First-principles data

r2SCAN+rVV10 run on clean W(110) surface, surface W atom (bonded to 10 W, and to S of the adsorbate; level with the adsorbate-free surface's top heavy atom; one of 4 alike) beside reacted COS (split into CO (on W) and S (on W)), at a coverage of 0.88/nm² (remark: other products may be lower) finished: lower end of the W–W bond-length range = 2.68 Å, longest W–W bond length = 3.32 Å, d(W–S_ads) = 2.39 Å